InAl$_2$As$_3$ (space group Cc) was studied in a search for surface states (r2SCAN) (remark: may differ on a face or cut of like energy), where its calculated extent of unoccupied surface states into the band gap equals 0.27 eV, its calculated extension of filled surface states into the gap from the valence band edge equals 0.01 eV and its calculated total extent of surface states into the band gap equals 0.28 eV.

Within the study of doping limits (r2SCAN+rVV10, against HSE06's band edges), BaAu$_2$S$_2$ (space group I4$_1$/amd) is found to have an E$_{CBM}$ − E$_{pin}$ for n-type doping of 0.528 eV and an E$_{pin}$(p-type) − E$_{VBM}$ of 0.22 eV.